- HfN2Zr(1 1 0) surface (#123), 4.6 Å thick layer: DFT (PBE) surface energy γ 1.46 J m⁻²
- titanium monosilicide(0 1 0) surface (#65), 4.1 Å thick layer: DFT (PBEsol) surface energy γ 1.26 J m⁻²